Computed values

amorphous In-Ga oxide (In:Ga = 3:1), O atom (bonded to 2 In and 1 Ga; 2.83 Å from the defect) at interstitial H (charge +1; as a hydroxyl; nearest metals In at 2.7 Å, In at 2.7 Å, In at 2.8 Å, Ga at 3.1 Å and In at 3.5 Å); LAK on r²SCAN geometries (remark: such values missed their lab check; a learned potential made the glass); ¹⁷O NMR quadrupolar coupling parameter C_Q: 3.71 MHz
InAs(110) clean surface, reaction MeOH → OMe* + H* (dissociative adsorption), lateral cell area of 1.57 nm²; r²SCAN+rVV10; transition-state interatomic distance of the H–As bond made in the reaction: 1.65 Å; transition-state interatomic distance of the O–In bond made in the reaction: 2.09 Å; transition-state interatomic distance of the H–O bond broken in the reaction: 1.55 Å; lower bound on ν‡ (imaginary mode, absolute value): 458 cm⁻¹
(101) face of low cristobalite (SiO₂) bearing 4.9 F atoms per nm², etch step (*O)3SiF + ClF3(g) → (*O)2SiF2 + *OClF2 (ClF3 breaking the Si-O back bond), 1.63 nm² slab model; r²SCAN+rVV10 (remark: charges from the smooth valence density); net Bader charge on the atoms originating from the gas, with the products adsorbed: -0.43 e
Al₅W (P6₃22), defect formed when C substituted on the W site rearranges; PBEsol (remark: not checked against measurements; a host atom left its site as it relaxed); relative formation energy of C (most stable site = 0) under extreme Al-rich conditions, at which a native defect forms at no energy cost: 0.20 eV; relative formation energy of C (most stable site = 0) under extreme W-rich conditions, at which a native defect forms at no energy cost: 2.66 eV; ΔEf relative to the most stable C site (midpoint chemical potentials): 1.43 eV
scandium- and hydrogen-doped HfO₂ in the nonpolar Pbcn o-phase (6.25% of cation sites and 3.12% of anion sites, respectively), 0 GPa, Hf₃₀Sc₂O₆₂H₂ quasirandom supercell, single configuration; PBEsol (remark: not checked against measurements); energy relative to the polar orthorhombic Pca2_1 phase: 77.3 meV per formula unit
CW (P6̄m2), randomly distributed substitutional F on C sites, c = 2.9/100 per lattice site, or 6% relative to C sites only; PBEsol; typical nearest-neighbor distance d(F–F): 5.29 Å; typical shortest F–C distance for each F atom: 2.77 Å; typical shortest F–W distance for each F atom: 2.21 Å; typical nearest-neighbor distance d(C–C): 2.84 Å; typical shortest C–W distance for each C atom: 2.16 Å; typical nearest-neighbor distance d(W–W): 2.80 Å
interstitial Rh in phosphosilicate glass, one P to every eight Si, charge state 0, ground-state site in each structural model, averaged over models; r2SCAN (remark: this method missed its lab check; the glass is a bond-switching model); distance from Rh to its nearest neighbor: 2.00 Å
pristine Pd(111), ordered monolayer of the phosphonic acid C8H19O3P (R-PO(OH)2 → RPO3H* + ½ H2, R = octyl), surface density 3.81 molecules per nm², 1 in each cell; r²SCAN+rVV10 on rev-vdW-DF2 geometries (remark: not checked against measurements; r2SCAN+rVV10's magnetism here may be an artefact); bare-substrate work function: 5.33 eV
NTi (Fm3̄m), ordered substitutional alloy with Nb occupying 1/8 of the Ti sites, neutral Ti7NbN8 cell of symmetry Fm-3m, in tension along [100], other stresses relaxed; r2SCAN; Cauchy stress at 1% tensile strain: 5.34 GPa; Cauchy stress at 2.5% tensile strain: 12.4 GPa; Cauchy stress at 5% tensile strain: 21.6 GPa; Cauchy stress at 7.5% tensile strain: 28.3 GPa; Cauchy stress at 10% tensile strain: 32.2 GPa; Cauchy stress at 12.5% tensile strain: 33.8 GPa
adsorbed N₂ on clean In₀.₅Ga₀.₅As(110), molecularly adsorbed at 0.69 per nm²; ωB97M-V//r²SCAN+rVV10 (remark: the same calculation in r2SCAN+rVV10 missed its lab check; the alloy is an ordered stand-in); adsorbate binding energy Eb (more negative = stronger binding): -0.22 eV
reaction COH* → OH* + C* on Al-terminated D023-ZrAl3(110); harmonic transition-state theory on r²SCAN+rVV10//rev-vdW-DF2 (remark: the same calculation in rev-vdW-DF2 missed its lab check on barriers); log10 kb (s⁻¹ per site, unit coverages) at 300 °C: -6.7
ZnTe (F-43m), Fe on Zn's site, net spin 4 μB at charge 0 and 3 μB at charge -1; HISS; configuration-coordinate difference ΔQ between the q = 0 and q = -1 equilibrium geometries: 1.85 amu^½ Å; maximum atomic displacement between charge states 0 and -1: 0.05 Å
hydroxylated (0001) surface of α-Al₂O₃ with a bridging OH density of 15.3 nm⁻², Ta atom (in Cl3Ta; bonded to 3 Cl, and to 3 O of the surface) of the adsorbed product of the step O-H* + O-TaCl4* → (O)2TaCl3* + HCl (earlier: TaCl5 binds at O-H and loses Cl as HCl), areal coverage of 0.73 per square nanometer; PBEsol ΔSCF on r²SCAN+rVV10 geometries (remark: its lab check passed, but had no case like this; its calibration, in a metal, may not carry over; the product may have lower forms; less sure for a transition metal in a compound); binding energy Eb of the tantalum 4f7/2 level with respect to the vacuum level of the surface without adsorbates (calibrated to one measured line): 30.00 eV
distorted cubic TaN(100) without adsorbates, Si atom (bonded to 4 F, and to N and Ta of the surface) of intact adsorbed SiF4, areal coverage of 0.65 per square nanometer; RPBE ΔSCF on r²SCAN+rVV10 geometries (remark: not checked against measurements; the thin slab distorts; the surface is metastable, as it has a lower form; partly dissociated, with a bond stretched by over 18%; the slab is probably too thin, so it may be 0.4 eV off); XPS chemical shift of Si 2p3/2 vs. Si bonded to 4 F in SiF₄(g) (adsorbate-free surface work function added): -5.86 eV
alpha-quartz GeO₂ (P3₁21), Y dopant on a Ge site (Y_Ge), charge +2, spin 3/2, about C1 symmetry, nucleus: O with 1 Ge at 1.83 Å and 1 Y at 2.27 Å, 2.92 Å from the atom with the most spin; HSE06 (remark: a lower, rearranged state exists; a state with opposed spins is lower; the ground state is unsure); PAW-sphere p spin population of the atom: 0.700 electrons
hexagonal La2O3 (P-3m1), Zr on La's site next to interstitial O, charge 0, spin 1/2, about Cs symmetry, nucleus: La with 7 O at 2.28 to 2.78 Å, 5.51 Å from the atom with the most spin; r²SCAN on HSE06 geometries (remark: this charge is never the stable one); Voronoi spin population of the atom: 0.001 electrons